amorphous Ga-Zn oxide (Ga:Zn = 1:1), Ga atom (bonded to 4 O; 3.33 Å from the defect) at an O vacancy holding one H (charge +1; as H on metal; the missing O was bonded to 2 Ga and 1 Zn; nearest metals Zn at 1.9 Å, Ga at 2.0 Å, Ga at 3.1 Å, Zn at 3.3 Å and Zn at 3.5 Å) by DFT (r2SCAN) (remark: such values missed their lab check; a learned potential made the glass) => ⁷¹Ga NMR quadrupolar coupling parameter C_Q -20.0 MHz, η$_Q$ 0.67
polar orthorhombic HfO$_2$ (space group Pca2$_1$), N$_{O}$–N$_{O}$, charge -1, spin 1/2, on the O site with 3 Hf at a mean 2.10 Å and the O site with 4 Hf at a mean 2.18 Å, about C1 symmetry, nucleus: Hf with 2 N at 2.10 to 2.15 Å and 5 O at 2.12 to 2.21 Å, 2.1 Å from the atom with the most spin by hybrid DFT (HSE06) (remark: this charge is never the stable one; the electron may be partly the host's own; the isotropic part lacks core polarization) => hafnium-177 hyperfine interaction tensor eigenvalue closest to zero -29.1 MHz, ¹⁷⁷Hf HFC principal value A$_{ii}$ (second largest in magnitude) -29.4 MHz, ¹⁷⁷Hf HFC principal value A$_{ii}$ (greatest in magnitude) -30.4 MHz
[Ti(C$_2$O$_4$)(H$_2$O)$_4$]+ in water, octahedral, doublet, ligand bound by 2 carboxyl O; ligand, in any protonation state: oxalate by B3LYP-D4/C-PCM with no outer waters => largest harmonic vibrational wave number ν̃ 3814 cm-1
amorphous CaMgSi2O6, one H2O molecule, at one cell's bottleneck, in a ring of 3 Mg, 2 Si and 5 O atoms, centred 1.52 Å from the nearest atom of the undisturbed glass, closest contact H to O 1.54 Å, at the transition state by r2SCAN+rVV10 (remark: a learned potential made the glass; bonds of the glass change; for the intact gas, which may also react with the glass; one of the path's saddles is unconfirmed, so the barrier may be too low; a lower path may be missing) => 7th highest harmonic frequency of the guest (host atoms fixed) 400 cm-1, 8th highest harmonic frequency of the guest (host atoms fixed) 380 cm-1